DFT results

With r²SCAN+rVV10//rev-vdW-DF2, we obtain for the reaction Ir(EtCp)(cod)* + O* → Ir(EtCp)* + cyclo[CH(O)CH2CH2CHCHCH2CH2CH]* on Ir(211) (cod: 1,5-cyclooctadiene) (remark: the same calculation in rev-vdW-DF2 missed its lab check; an adsorbate's ring lies on the surface, and has nearly left its metal; the barrier may be far too high, as the path may not begin at the reactant's lowest pose; only an estimate, as no saddle converged) an activation barrier from the separately adsorbed reactants of 2.92 eV.